formula; space group; system; method; remark; result
W4Si8O27; P4; -; r2SCAN meta-GGA; -; "density ρ 3.87 g cm⁻³; decomposition energy ΔE_d (compound minus competing phases) 124 meV/atom; atomisation energy per atom 6.36 eV per atom"
pyrochlore Re2Cd2O7; -; -; r²SCAN+rVV10; -; E_form -1.6 eV per atom
AlCd2SbO6; P2_1/c, no. 14; -; the study of doping limits (r²SCAN, against HSE06's band edges); -; "Fermi-level limit for hole doping, measured upward from the top of the valence band 1.56 eV; E_CBM − E_pin for n-type doping -0.06 eV"
K8HO3; R-3m, no. 166; -; r²SCAN+rVV10; -; "density ρ 1.39 g cm⁻³; decomposition energy ΔE_d (compound minus competing phases) 73 meV/atom; atomisation energy per atom 2.43 eV per atom; density of states at the Fermi level 0.14 per eV per atom"
Na2Ge2Se5; Cmcm, no. 63; (110)-oriented surface; r²SCAN+rVV10; -; IP 5.3 eV
tantalum gallium arsenide TaGaAs; C2/m, no. 12; (20-1)-oriented surface; r2SCAN meta-GGA; -; γ_surf 1.2 J m-2
GeS2; P2_1/c, no. 14; -; HSE06 hybrid DFT; -; magnetization M 0.0 μB per atom
intermetallic Sc3Cu5; P4/mmm, no. 123; -; r2SCAN meta-GGA; -; bulk modulus 107 GPa
vanadium sulfide V5S4; I4/m, no. 87; (100)-oriented surface; r2SCAN meta-GGA; on (100), next to V; "energy barrier for dissociating gaseous N2 on the surface (r²SCAN) 1.68 eV; kinetic barrier to dissociation of surface-bound N2 with the r2SCAN meta-GGA 2.41 eV; r2SCAN transition-state energy for N2 dissociation 1.680 eV; r2SCAN energy of N2 fragments coadsorbed on neighboring sites 0.67 eV"
nickel zinc aluminum germanide Ni4ZnAl2Ge; I4/mmm, no. 139; -; r2SCAN meta-GGA; -; bulk modulus 177 GPa
OsCr2Sr2TlO12; C2/c, no. 15; -; r2SCAN meta-GGA; -; E_form -2.0 eV per atom
intermetallic ThPd3; R-3m, no. 166; -; r2SCAN meta-GGA; -; magnetization M 0.0 μB per atom
barium copper niobium oxide Ba7CuNb16O48; Pm, no. 6; -; r²SCANh; -; computed band gap 2.6 eV
Cs3BiTe3; P213; -; r²SCAN+rVV10; -; magnetization M 0.0 μB per atom
calcium beryllium antimonide CaBe2Sb2; P-3m1, no. 164; -; r²SCAN+rVV10; -; E_form -0.4 eV per atom
Ba8Sr8Ca7GdTaMo7O48; P1; -; r2SCAN meta-GGA; -; bulk modulus 123 GPa
tin tantalum sulfide SnTa3S6; P6_3/mcm, no. 193; -; r2SCAN meta-GGA; -; mean atomic volume 21 A^3/atom
aluminum arsenide AlAs; P4_2/mnm, no. 136; (201)-oriented surface; r2SCAN meta-GGA; -; γ_surf 0.8 J m-2
Sr7KAs3Te3; R3, no. 146; neutral V_{Te} center; r²SCAN+rVV10; -; net moment change per monovacancy (ΔM_vac) 0.00 μB
lithium cadmium aluminum telluride LiCd2AlTe4; I-42m, no. 121; -; HSE06 hybrid DFT; -; computed band gap 2.4 eV
intermetallic TiNiPd; P4/nmm, no. 129; -; r2SCAN meta-GGA; -; computed band gap 0.0 eV
calcium dysprosium scandium oxide CaDyScO4; Pnma, no. 62; -; HSE06 hybrid DFT; 4f levels left out; computed band gap 5.0 eV
calcium lanthanum germanide Ca7La4Ge6; C2/m, no. 12; (20-1)-oriented surface; r2SCAN meta-GGA; -; γ_surf 0.7 J m-2
MgIn2Sb2Te; Cmc21; interstitial H; the study of a defect (r²SCAN+rVV10, against HSE06's band edges); -; formation energy of the defect with the Fermi level at mid-gap, under growth conditions that favour it 1.70 eV
Zr2InAsTe2; P-3m1, no. 164; -; r²SCAN+rVV10; -; mean atomic volume 26 A^3/atom
intermetallic Sm2Pt2In; P4/mbm, no. 127; (201)-oriented surface; r2SCAN meta-GGA; -; ΔE_ads of undissociated CH4 at the r²SCAN level -0.22 eV
MoSiAs; Pnma, no. 62; -; DFT-LDA; -; "density ρ 7.47 g cm⁻³; decomposition energy ΔE_d (compound minus competing phases) 164 meV/atom; density of states at the Fermi level 0.56 per eV per atom"
Sr3Al2N4; Pnna; (001) surface; r²SCAN+rVV10; -; IP 2.4 eV
Ir2Cu3; R-3m; -; r2SCAN meta-GGA; -; "modulus of elasticity in shear 109 GPa; Young's modulus of elasticity 282 GPa"
NaLi13Cu7Sn7; R3m; -; r²SCAN+rVV10; -; mean atomic volume 16 A^3/atom
gallium sulfide GaS2; P-1, no. 2; -; r²SCAN+rVV10; -; "density ρ 3.34 g cm⁻³; decomposition energy ΔE_d (compound minus competing phases) 118 meV/atom; atomisation energy per atom 3.62 eV per atom"
rubidium beryllium selenide Rb2BeSe2; Ibam, no. 72; -; r²SCAN+rVV10; -; magnetization M 0.0 μB per atom